Simulation summary

amorphous SiO2 of low density, reaction Si-O + H2 → Si-H + H-O of one molecule with one Si-O bond, at one 1.61 Å bond picked as typical, with the attacked Si bonded to 4 O, and the leaving O to 2 Si at an angle of 125° to the bond
functional: rev-vdW-DF2 on r²SCAN+rVV10 geometries
remark: not checked against measurements; the glass is a bond-switching model
encounter complex energy relative to the infinitely separated molecule and glass: -0.03 eV

B on Si's site with added H near the interface of Si3N4 on Si(001), 9.3 Å into the Si from interface 1
functional: TASK
remark: one site in one model; one charge is only metastable; the same calculation in HSE06 missed its lab check
Et − Ev (0/-1), Si: 1.13 eV

clean Ir(111), ordered monolayer of the phosphonic acid C11H26NO3P (R-PO(OH)2 → RPO3H* + ½ H2, R = 11-aminoundecyl), 3.93 molecules/nm², 1 per cell
functional: r²SCAN+rVV10 on rev-vdW-DF2 geometries
remark: this kind of calculation missed its lab check; such changes were mostly too negative
work-function modification Δϕ due to the coating: -3.06 eV

the aqueous cleavage of the Si-C bond of Si(CH3)(OH)2-CH3 (a cluster model of a low-k organosilicate) by OH⁻, 3 further explicit waters, etchant at 1 mol/L, associative path
functional: LC-ωPBE-D3(BJ)/SMD//B3LYP-D4
remark: this method missed its lab check
G_rel of the reactant complex (RC) at 25 °C, with the infinitely separated reactants set to zero: 2.7 kJ/mol
first transition-state free energy referenced to the reactants at infinite separation (silicon–oxygen bond formation, 25 °C): 73.8 kJ/mol
Gibbs free energy of the intermediate (adduct) relative to the separated reactants at 25 °C: 64.5 kJ/mol
ΔG_TS2 relative to the free reactants (Si-C breaking with H transfer, T = 25 °C): 151.5 kJ/mol
ΔG of the product complex vs. separated reactants (25 °C): -87.0 kJ/mol

monoclinic hafnium oxide (space group P2_1/c, no. 14), S_{O}-W_{Hf} complex, charge +1, spin 1/2, on the O site with 4 Hf at a mean 2.20 Å, about C1 symmetry, nucleus: Hf with 7 O at 2.03 to 2.25 Å, 3.27 Å from the atom with the most spin, mean of 2 alike
functional: hybrid DFT (HSE06)
remark: hardly checked against measurements for such a metal; the isotropic part lacks core polarization
¹⁷⁷Hf HFC principal value Aii (lowest in magnitude): 8.21 MHz
¹⁷⁷Hf HFC principal value Aii (second largest in magnitude): 8.67 MHz
principal component of A(¹⁷⁷Hf) with the largest absolute value: 10.6 MHz

one S atom on free-standing monolayer 1H-MoS2 with O in place of one S of the upper face, activated complex for permeation
functional: r²SCAN+rVV10
remark: bonds of the sheet break open; the guest pulls one of the sheet's atoms from its place; changing places with one of the sheet's atoms may be far easier; within the noise
harmonic vib. freq. of the guest (3rd highest, fixed host): 45 cm^-1

the reactant complex of the gas-phase ligand exchange HfH3Cl + AlH3 → HfH4 + AlH2Cl, singlet
functional: r²SCAN-D4//ωB97X-D3(BJ)
remark: not checked against measurements
enthalpy relative to the separated reactants at 298 K: -191.0 kJ/mol

the gas-phase ligand exchange SiBr4 + SiH2I2 → SiBr3I + SiH2BrI
functional: transition-state theory with Eckart tunneling on PW6B95-D3(BJ)//ωB97X-D3(BJ)
remark: not checked against measurements
common logarithm of the high-pressure limiting rate coefficient in cm³ molecule⁻¹ s⁻¹ at 100 °C: -37.5
common logarithm of the high-pressure limiting rate coefficient in cm³ molecule⁻¹ s⁻¹ at 200 °C: -32.8
common logarithm of the high-pressure limiting rate coefficient in cm³ molecule⁻¹ s⁻¹ at 300 °C: -29.7
common logarithm of the high-pressure limiting rate coefficient in cm³ molecule⁻¹ s⁻¹ at 400 °C: -27.5

V_O–NH complex near the a-SiO2/β-Ga2O3(-201) interface, at a depth of 1.0 Å inside the β-Ga2O3, measured from interface 1
functional: hybrid DFT (HSE06)
remark: one site in one model; the passivant doesn't stay bonded at the defect; includes a wider rearrangement of the stack; an unsure charge correction; this method missed its lab check
defect transition energy (+6/0) measured upward from the top of the β-Ga2O3 valence band: 1.61 eV

gaseous SbBr2(NH2), name: amidodibromoantimony
functional: binary-encounter-Bethe (BEB) theory on G0W0 levels//ωB97X-D3(BJ)
remark: not checked against measurements
electron-impact ionisation rate coefficient for Maxwellian electrons at kT = 2 eV: 6e-16 m³/s
electron-impact ionisation rate coefficient for Maxwellian electrons at kT = 3 eV: 4.7e-15 m³/s
electron-impact ionisation rate coefficient for Maxwellian electrons at kT = 5 eV: 2.8e-14 m³/s
electron-impact ionisation rate coefficient for Maxwellian electrons at kT = 10 eV: 1.3e-13 m³/s

amorphous In-Ga-Zn oxide (In:Ga:Zn = 1:2:1), Ga atom (neighbours O at 1.83, 1.86 and 1.92 Å; H at 1.54 Å; nearest metal In at 3.09 Å; 1.54 Å from the defect) at an O vacancy holding two H (charge 0; as two H on metals; the missing O was bonded to 2 Ga and 1 Zn; nearest metals Ga at 1.7 Å, Zn at 2.6 Å, Ga at 2.6 Å, Ga at 3.1 Å and Ga at 3.1 Å)
functional: HSE06 on r²SCAN geometries
remark: such values missed their lab check; a learned potential made the glass; includes a lasting rearrangement of the glass
gallium-71 quadrupolar coupling C_Q: -26.4 MHz
quadrupolar asymmetry parameter ηQ: 0.60

rhodium silicide (RhSi) (space group Pnma, no. 62), unsupported Ø 0.79 nm nanowire with [100] axial orientation, made, Rh10Si10 per period, 20 atoms in total
functional: RPBE on rescaled r²SCAN geometries
remark: this method missed its lab check on elements' work functions; partly reconstructed from the ideal cut; counted from a Fermi level inside its gap
work function: 4.50 eV

(Sr, Hf) co-doped layered hexagonal GaN with 12.5% Sr and 12.5% Hf on the cation sites, layers held flat, zero stress, one Ga36Sr6Hf6N48 special quasirandom structure (SQS)
functional: r²SCAN+rVV10
average AIM (Bader) charge of Ga: 1.64 e
average AIM (Bader) charge of Hf: 2.37 e
average AIM (Bader) charge of Sr: 1.42 e
average AIM (Bader) charge of N: -1.71 e

the gas-phase reaction MoO2(acac)2 + cyclo[NHSiH2NHSiH2] → MoO2(NHSiH2NHSiH2OC(CH3)(CHC(O)(CH3)))(acac), second reactant: a molecular model of a silazane ring of two Si; surface modeled: silicon nitride; acac: acetylacetonate
functional: ωB97X-D3(BJ)
remark: a structure keeps a stray imaginary mode
Si–N interatomic distance for the bond undergoing reaction in the second reactant: 1.73 Å
Mayer bond order (MBO) of the reactive Si–N bond in the second reactant: 1.05
Hirshfeld partial charge on Si at the reaction site of the second reactant: 0.42 e

amorphous InGaO_x (In/Ga = 1/1), O atom (bonded to 2 In and 1 Ga; 3.12 Å from the defect) at an O vacancy (charge +2; the missing O was bonded to 1 In and 2 Ga; nearest metals Ga at 2.1 Å, In at 2.3 Å, Ga at 2.4 Å, Ga at 3.0 Å and In at 3.5 Å)
functional: HSE06 on r²SCAN geometries
remark: such values missed their lab check; a learned potential made the glass
¹⁷O quadrupole coupling C_Q (eQV_zz/h): 5.96 MHz

H/Si(100)-(2×1) at 1 ML coverage (one H on each dimerized Si), band of the C-C stretch of CH bonded to two C (mixed with the bend of CH bonded to two C; the 2nd highest in wavenumber of 4 such; one mode per cell) at the reacting site after the step Si-H* + SiPh(OMe)3 → Si-SiPh(OMe)2* + MeOH, simulation cell of 1.2 nm²
functional: DFT-PBEsol
remark: not checked against measurements; the product may have lower forms; rough, from few k-points
IR intensity per cell summed over both in-plane directions: 0.0 km/mol